First-principles data

At the RS-DDH level, TlNa2Br3 (Immm, No. 71) shows a calculated smallest direct gap of 4.832 eV.

According to DFT (r2SCAN), MnAu4Te4 (I-42m, No. 121) has a formation energy of -0.12 eV per atom.